Cs2TaBrI5 (I4mm), S substituting for Br, 1 in 4
functional: PBEsol
substitution energy: 0.06 eV

C1 Hf2 Zn1 (11-20) (#166), film 6.5 angstroms in thickness
functional: LDA
density of states within about 0.2 eV of the Fermi level: 0.768 states/eV per atom

Au1 Cu2 Sn3 (#167), neutral Cu vacancy, vs. pure elements, 24 atoms/cell
functional: PBEsol
formation energy: 0.38 eV

As3 Cd2 Sb1 Si2 (#5)
functional: PBEsol
volume: 25.2 Å³/atom

orthorhombic MnAl6, Cu dopant on a Mn site, 1/4 substitution
functional: PBEsol
density of states within about 0.4 eV of the Fermi level: 0.360 states/eV per atom

Mo1 Ni7 (#225), neutral Mo-on-Ni antisite (next to 12 Ni), 32-atom host supercell
functional: HSE06
density of states within about 0.4 eV of the Fermi level: 0.529 states/eV per atom
spin polarisation near the Fermi level: 32.36 %
largest spin moment on one atom: 1.323 μB

Sn2GeSi (Pm), neutral Ge-on-Si antisite (next to 1 Ge and 3 Sn), 24-atom cell, from the pure elements
functional: PBEsol
formation energy: -0.20 eV

Pd6 Zn1 Zr1 (#123), neutral Zn-on-Pd antisite (site 2 of 2), 32-atom host supercell
functional: HSE06
density of states within about 0.4 eV of the Fermi level: 0.258 states/eV per atom

Cs1 Cu1 Np1 S3 (#63), Co dopant on a Cu site, 1/6 substitution
functional: HSE06
remark: doubtful: it includes the strain energy of another functional's geometry
substitution energy: 0.07 eV

Al1 Fe2 W1 (110) (#123), film 4.0 angstroms in thickness
functional: optB86b-vdW
remark: doubtful: it includes the strain energy of another functional's geometry
surface energy: 2.84 J/m2

Nb2MoWPt2Al10 (Fmm2)
functional: PET-OMat-S (machine-learned potential)
shear modulus (Hill average): 83.89 GPa
Young's modulus (Hill average): 211.3 GPa
highest zone-centre vibration of the computed cell: 418.2 cm⁻¹
energy of mixing from NbMoPtAl5 and NbWPtAl5 in the Pmm2 structure: -0.482 meV/atom
Poisson's ratio (Hill average): 0.259
longitudinal speed of sound in a polycrystal: 5.872 km/s

D022 TiAl3 (I4/mmm), Hg substituting for Al (site 1 of 2), 1 in 27
functional: mBEEF
remark: doubtful: it includes the strain energy of another functional's geometry
substitution energy: 1.08 eV